| Formula | Space group | Case | Theory | Remark | Result |
|---|---|---|---|---|---|
| B substituting for Sn in free-standing monolayer 1T-SnS2 | - | - | dielectric-dependent range-separated hybrid r²SCAN | such values missed their lab check | transition level above valence band (+1/-1) 2.17 eV; transition level below conduction band (+1/-1) 1.42 eV; transition level relative to the vacuum level (+1/-1) -5.86 eV |
| Mo(CO)(NO)* → Mo(CO)* + NO* on Mo(111) | - | - | optB88-vdW//rev-vdW-DF2 | the same calculation in rev-vdW-DF2 missed its lab check; only an estimate, as no saddle converged | activation barrier from the adsorbed reactant 0.53 eV |
| bare Ru(0001) | - | reaction [C2H5S]* + HfCl4 → Cl* + [C2H5S]HfCl3 at a full inhibitor layer of diethyl disulfide (bound by Et2S2 → 2 C2H5S*; 2.5 per nm²), 1.57 nm² cell, gas at 10 Pa | transition-state theory on optB88-vdW//r²SCAN+rVV10 | not checked against measurements; no saddle was found; the products lie above the transition state; with estimated vibrations | log10 of the reaction probability per collision (250 °C) -9.0 |
| gas-phase reaction Hf(CH3O)(MeCp)2(CH3) → Hf(MeCp)2(CH3) + CH3O | - | - | optB88-vdW//PBE0-D3(BJ) | not checked against measurements | reaction enthalpy at 298 K 439.5 kJ/mol |
| gaseous PbF4 | - | name: lead tetrafluoride | binary-encounter-Bethe (BEB) theory on Hartree-Fock orbitals with an ωB97M-V threshold | not checked against measurements; too low, as an outer core shell is left out | electron-impact ionization rate coefficient (Maxwellian electrons, kT = 2 eV) 1.2e-17 m³/s; electron-impact ionization rate coefficient (Maxwellian electrons, kT = 3 eV) 2.3e-16 m³/s; electron-impact ionization rate coefficient (Maxwellian electrons, kT = 5 eV) 3e-15 m³/s; electron-impact ionization rate coefficient (Maxwellian electrons, kT = 10 eV) 2.6e-14 m³/s |
| graphite(0001) surface | - | one impact of a neutral 5 eV Ar atom, incidence angle 60° from the surface normal, impact parameters 1.74 and 1.03 Å to two top-layer C atoms, slab at 0 K | r²SCAN molecular dynamics | one trajectory, not a mean | greatest depth of the Ar (below the host's highest atom, negative above it) -2.26 Å; closest approach of the projectile to any C atom 2.45 Å |
| amorphous InGaZnO4 | - | reaction In-O + H2O → In-OH + H-O of one molecule with one In-O bond, at one 2.1 Å bond picked for a low product, with the attacked In bonded to 5 O, and the leaving O to 2 In and 2 Zn at angles of 101°, 119° and 128° to the bond | PBE0-D3(BJ) on r²SCAN+rVV10 geometries | a learned potential made the glass; the molecule falls apart with no barrier; the attacked bond doesn't fully break | calculated gap of the cell at Γ (in the product) 3.36 eV |
| gaseous MoF5 | - | - | ωB97M-V//ωB97X-D3(BJ) | - | ground-state spin multiplicity 2 |
| gas-phase dissociative electron attachment e⁻ + ZnH(OtBu) → Zn(OtBu) + H⁻ | - | - | B2GP-PLYP-D3(BJ)//ωB97X-D3(BJ) | not checked against measurements | thermochemical threshold energy at 0 K 2.85 eV |
| diamond cubic Si | Fd-3m | Mn on Si's site, net spin 2 μB at charge +1 and 3 μB at charge 0 | DD-r²SCAN + one-dimensional multiphonon theory with HSE06 coupling | may be a broken-symmetry spin state; from an extrapolated curve; such values missed their lab check badly, and real capture can be far faster | direct multiphonon capture cross-section at 300 K (hole capture at charge 0) 2.9e-15 cm² |
| bare zinc-blende ZnS(110) | - | - | HSE06 ΔSCF on r²SCAN+rVV10 geometries | its lab check passed, but had no case like this | core-level S 2p3/2 binding energy (interior line, about 4 Å deep, from the vacuum level, calibrated to one measured line) 167.06 eV |
| β-trisilicon tetranitride | #176 | point defect Au_Si, q = -2, S = 1/2, approximately C1 symmetry | HSE06 | - | net spin on all the Au atoms 0.48 electrons; net spin on all the N atoms 0.48 electrons; net spin on all the Si atoms 0.04 electrons |